Calculations on interstitial H in amorphous InGaZnO4 of low density (5.53 g/cm³) (charge +1, as a hydroxyl whose O is bonded to Ga at 2.03 Å, In at 2.08 Å, with the next O 2.05 Å from H) with r²SCAN (remark: a learned potential made the glass; this method's wavenumbers just missed their lab check) yield a harmonic O-H stretch wavenumber of 3466 cm-1, a O-H bond length of 0.981 Å and a Bader charge of H of 0.61 e.
With B2GP-PLYP-D3(BJ)//ωB97X-D3(BJ), we obtain for the gas-phase ion-pair formation e⁻ + GaMe3(C2H4) → GaMe3⁻ + C2H4⁺ + e⁻ (remark: not checked against measurements) a thermochemical threshold energy at 0 K of 10.69 eV.
Calculations on SiH$_{2}$I$_{2}$ on unpassivated, bare Co(0001) (coverage 1.19 per nm², reacted: split into SiH (on Co), H (on Co) and 2 × I (on Co), 1 Si-H and 2 I-Si bonds opened) with vdW-DF2 (remark: the same calculation in r2SCAN+rVV10 missed its lab check; other products may be lower) yield a reactive adsorption energy from the gas (negative if exothermic) of -2.46 eV.
With r²SCAN+rVV10, we obtain for O_S in freestanding 1L MoS$_{2}$ (2H phase, biaxial strain ε = −2%) (remark: not checked against measurements) a formation energy when neutral (from O2 gas and α-S) of -1.62 eV.
Calculations on the gas-phase reaction MoH2Cp2 + SiCl(OSiH3)3 → MoH2CpCl + Si(OSiH3)3(cyclo[CHCHCHCHCH]) (second reactant: a molecular model of a chloride; surface modeled: silica) with transition-state theory with Eckart tunneling on ωB97M-V//ωB97X-D3(BJ) (remark: not checked against measurements) yield a log10 of the rate constant in cm³ molecule⁻¹ s⁻¹ (100 °C, high-pressure limit) of -45.1, a log10 of the rate constant in cm³ molecule⁻¹ s⁻¹ (200 °C, high-pressure limit) of -39.3, a log10 of the rate constant in cm³ molecule⁻¹ s⁻¹ (300 °C, high-pressure limit) of -35.5 and a log10 of the rate constant in cm³ molecule⁻¹ s⁻¹ (400 °C, high-pressure limit) of -32.8.
Calculations on a substrate-free HfO$_{2}$ film with a thickness of 6 cation layers, cut parallel to the (001) plane of the polar Pca21 crystal (1 by 2 cell, polar axis c, positive face takes up 2 OH⁻ and negative face an equal number of H⁺ per 52 Å² cell) with PBEsol on r²SCAN+rVV10 geometries (remark: not checked against measurements) yield a surface energy (mean of both faces, relative to the crystal and free H2O at 0 K) of 1.19 J/m2, an energy relative to the bulk monoclinic (P21/c) phase and free H2O at 0 K of 384.5 meV per cation and an energy of the crystal that it was cut from relative to the bulk monoclinic (P21/c) phase of 60.0 meV per cation.
Calculations on (dimethylamino)dimethyl(3,3,3-trifluoropropyl)silane adsorbed on amorphous SiO2 with 4.1 OH per nm² (1.45 nm² cell, gas at 10 Pa) with transition-state theory on ωB97M-V//r²SCAN+rVV10 (remark: not checked against measurements; one patch of a glass that a learned potential made; the slab has a lower form) yield a log10 of the equilibrium fractional coverage by the intact molecule, ignoring reactions (250 °C) of -5.3.
Calculations on a Ga substitutional on Si (Ga$_{Si}$) in 3C-SiC (charge state -1, free-carrier scattering neglected) with PBEsol (partly with r²SCAN force constants) + T-matrix and Boltzmann transport (remark: the same calculation in r2SCAN missed its lab check on dopants that give free carriers; the defect's scattering is probably a little low; may not be converged in the phonon mesh) yield a lattice thermal conductivity at 300 K (1e17 defects/cm³) of 481 W/(m K), a lattice thermal conductivity at 300 K (1e18 defects/cm³) of 466 W/(m K), a lattice thermal conductivity at 300 K (1e19 defects/cm³) of 391 W/(m K), a lattice thermal conductivity at 300 K (1e20 defects/cm³) of 234 W/(m K) and a lattice thermal conductivity at 300 K (1e21 defects/cm³) of 104 W/(m K).
With r²SCAN, we obtain for an O atom (neighbours Ga at 1.87 Å (which has 4 O), Ga at 1.88 Å (5 O), Ga at 1.89 Å (4 O); 2.4 Å from the defect) at an O vacancy (charge 0; the missing O was bonded to 4 Ga; nearest metals Ga at 1.5 Å, Ga at 1.8 Å, Ga at 2.3 Å, Ga at 2.3 Å and Ga at 3.4 Å) in amorphous Ga$_{2}$O$_{3}$ (a-Ga$_{2}$O$_{3}$) (remark: such values missed their lab check; a learned potential made the glass) a quadrupole coupling C_Q of ¹⁷O of 7.29 MHz and a field-gradient asymmetry η of 0.14.
With transition-state theory on HSE06-D3(BJ)//r²SCAN+rVV10, we obtain for the reaction O-[C3H9Si]* + MoOCl4 → O-MoCl4(O[C3H9Si])* at a full inhibitor layer of (dimethylamino)trimethylsilane (bound by SiMe3(NMe2) + H* → SiC3H9* + C2H7N; 2.7 per nm²) on a-Al$_{2}$O$_{3}$ with a surface OH coverage of 7.2 per nm² (at a gas pressure of 10 Pa, in a 1.11 nm² simulation cell) (remark: not checked against measurements; an unconfirmed saddle; one patch of a glass that a learned potential made; the product can fall back, so it assumes a further step that takes 1 s; the slab has a lower form; with estimated vibrations) a log10 of the net rate per site in s⁻¹, ignoring competing reactions (250 °C) of -11.5, a log10 of the net rate per site in s⁻¹, ignoring competing reactions (400 °C) of -9.1 and a log10 of the net rate per site in s⁻¹, ignoring competing reactions (550 °C) of -8.0.
With B2GP-PLYP-D3(BJ)//ωB97X-D3(BJ), we obtain for the gas-phase dissociation WO2Br2 → WO2Br + Br (remark: not checked against measurements) a bond dissociation energy at 0 K of 4.16 eV.
With ωB97X-D3(BJ), we obtain for gaseous TaCl5(NCMe) (name: (acetonitrile)pentachlorotantalum) a shortest Ta-Cl distance (center to ligand) of 2.261 Å, a longest Ta-Cl distance (center to ligand) of 2.326 Å, a Ta-N distance of 2.292 Å, a smallest Cl-Ta-Cl angle of 89 degrees, a largest Cl-Ta-Cl angle of 165 degrees and a smallest Cl-Ta-N angle of 82 degrees.
With HSE06-D3(BJ)//r²SCAN+rVV10, we obtain for the reaction O-[C3H9Si]* + MoO2Cl2 → O-MoOCl2(O[C3H9Si])* at a full inhibitor layer of (dimethylamino)trimethylsilane (bound by SiMe3(NMe2) + H* → SiC3H9* + C2H7N; 3.4 per nm²), less one molecule per cell, on (2×1)-reconstructed Si(100) with each dimer capped by one OH and one H (OH groups all on the same side of the row) (1.18 nm² surface unit cell) (remark: not checked against measurements) a transition-state energy (relative to the separated reactants) of 0.81 eV, an activation barrier (from the adsorbed state) of 1.74 eV and a reaction energy (from the separated reactants to the adsorbed products) of -0.62 eV.
Calculations on Mo vacancy hopping in Mo in Im$\bar{3}$m, no. 229 (path: a nearest-neighbour hop) with r²SCAN (remark: the same calculation in PBEsol missed its lab check) yield a lowest principal value of the saddle's elastic dipole less the ground state's orientation average (positive if it expands the crystal) of -4.1 eV, a middle principal value of the saddle's elastic dipole less the ground state's orientation average (positive if it expands the crystal) of 2.5 eV and a highest principal value of the saddle's elastic dipole less the ground state's orientation average (positive if it expands the crystal) of 2.5 eV.
With DD-PBE0, we obtain for single hydrogen atom at an oxygen vacancy site in amorphous In-Ga-Zn oxide, cation ratio In:Ga:Zn = 4:2:3 (averaged over sites, Fermi level at E$_{C}$, chemical potentials from ½O$_{2}$ and ½H$_{2}$) (remark: a learned potential made the glass; not checked against measurements; some of its traps are shallow in r2SCAN, and may ionise in a larger cell) a formation energy (charge -1) of 4.34 eV.
Calculations on dissociative electron attachment to gas-phase Co(CO)(NO) producing Co(NO)⁻ and CO with r²SCAN-D4//ωB97X-D3(BJ) (remark: not checked against measurements) yield a thermochemical threshold energy at 0 K of 1.09 eV.
With harmonic transition-state theory on optB88-vdW//rev-vdW-DF2, we obtain for the reaction WH2(cyclo[CCHCHCHCH])(Cp)* → WH2(Cp)* + cyclo[CCHCHCHCH]* on W(110) (remark: the same calculation in rev-vdW-DF2 missed its lab check on barriers) a log10 of the forward rate constant in s⁻¹ (200 °C) of 1.9, a log10 of the forward rate constant in s⁻¹ (300 °C) of 4.0, a log10 of the forward rate constant in s⁻¹ (400 °C) of 5.4 and a log10 of the backward rate constant in s⁻¹ (300 °C, per site at unit coverages) of 5.6.
With r²SCAN-D4//PBE0-D3(BJ), we obtain for gaseous ReCl5 an energy of the broken-symmetry singlet relative to the triplet of 27.1 kJ/mol.
Calculations on 3C-SiC (F-43m) with Al on 3.7% of the Si sites (1.8×10²¹ cm⁻³) (periodic array of neutral dopants, at the undoped r2SCAN lattice, no spin-orbit coupling) with HSE06 on r²SCAN geometries (remark: not checked against measurements) yield a Fermi level below the valence band edge (undoped host with as many holes in jellium) of 0.214 eV.
With ωB97X-D3(BJ), we obtain for the activated complex in the gas-phase addition reaction between MoOCl$_{4}$ and BH$_{3}$ that gives MoH(BH$_{2}$O)Cl$_{4}$ (step 1 of 2 on the singlet surface) a magnitude of the imaginary frequency of 138 cm-1 and a total Hirshfeld charge on the first reactant's atoms of 0.19 e.
With ωB97M(2)//PBE0-D3(BJ), we obtain for the gas-phase reaction Zn(iPr)Cl → ZnHCl + propene (remark: not checked against measurements) an activation enthalpy at 298 K (one step) of 219.6 kJ/mol.
With PBEsol ΔSCF on HSE06 geometries, we obtain for an O atom (bonded to 2 Si at 1.61 to 1.63 Å with an angle of 140°; 1.9 Å from the defect's centre; 0.3 Å into the amorphous SiO2 from the interface) at an O vacancy with added H (charge +1; 1.3 Å into the Si from the interface) in a stack of (001)Si/SiO$_{2}$ structure (model no. 2) (remark: atoms' shifts narrowly missed their lab check; one small model of the interface) a core-level O 1s binding-energy shift (relative to the same atom without the defect) of 0.59 eV, an initial-state part of the O 1s shift (relative to the same atom without the defect) of 0.87 eV and a final-state (screening) part of the O 1s shift (relative to the same atom without the defect) of -0.28 eV.
With a collision-limit estimate on r²SCAN-D4//PBE0-D3(BJ), we obtain for the gas-phase reaction Ti(SiH3)(OMe)3 → Ti(OMe)3 + SiH3 (remark: not checked against measurements) a log10 of an upper bound on the high-pressure rate constant in s⁻¹ (200 °C) of -2.6, a log10 of an upper bound on the high-pressure rate constant in s⁻¹ (300 °C) of 1.4 and a log10 of an upper bound on the high-pressure rate constant in s⁻¹ (400 °C) of 4.2.
Calculations on gaseous IrF6 (name: iridium hexafluoride) with binary-encounter-Bethe (BEB) theory on Hartree-Fock orbitals with an ωB97M-V threshold (remark: not checked against measurements; its ionization threshold is unsure; Hartree-Fock's electronic state may differ from DFT's) yield a total electron-impact ionization cross section at 200 eV of 8.88 Å², a total electron-impact ionization cross section at 500 eV of 6.08 Å² and a total electron-impact ionization cross section at 1000 eV of 3.93 Å².